the reaction Mo(PF)* → Mo* + PF* on Mo(110) / rev-vdW-DF2 (remark: this method missed its lab check) / activation barrier relative to the adsorbed reactant: 0.76 eV
reaction Ru(CH2CHCHCH2)(PhEt)* → Ru(CH2CHCHCH)(PhEt)* + H* on Ru(0001) precovered with 7.5 NH per nm², 1.59 nm² cell, PhEt: ethylbenzene / r²SCAN+rVV10//rev-vdW-DF2 (remark: the same calculation in rev-vdW-DF2 missed its lab check on clean surfaces' barriers) / activation barrier relative to the adsorbed reactant: 0.68 eV / apparent activation barrier, referenced to the gas-phase reactant: -0.90 eV / transition-state energy relative to that on the clean surface, both referenced to the gas phase: 2.58 eV